Computed values

According to PET-OMAD-S+D3(BJ) (machine-learned potential), KInIBr2 (space group P1) has a formation energy from the elements of -1.3 eV atom⁻¹.
According to r2SCAN+SOC, the (111) surface of TiRh3 (space group Pm-3m) (8.8 Å film) has a D(E) averaged from about 0.2 eV below to about 0.2 eV above EF of 0.948 states/eV per atom.
At the GGA-PBEsol level, the (10-10) ScRh4Ga3 surface (space group R-3m) (d_slab = 5.0 Å) shows a theoretical bandgap energy of 0.0 eV.
According to r²SCAN, a neutral hydrogen interstitial defect (H_i) in L12 CrPd3 (Cr-rich limit, 32-atom supercell) has an E_f of 0.1 eV.
At the r²SCAN level, Nb2Mo3S7Se3 (space group Cm) shows a D(E) averaged from about 0.4 eV below to about 0.4 eV above EF of 0.240 states/eV per atom.
According to PET-MAD-S 1.6 (machine-learned potential), BaCdAsF (space group P4/nmm) has an atomic volume of 23 Å3/atom.
At the HSE level, a (100) thin film of Fe7Ni3 (approx. thickness: 13 Å, orientation: {110} (parent cubic basis), substitution: Ru for outermost Fe) shows a magnetic moment of 2.2 Bohr magnetons per atom.
At the PET-OMat-S (machine-learned potential) level, Au2Cu2Al3InTe8 (space group C2) shows a B0 of 47 GPa.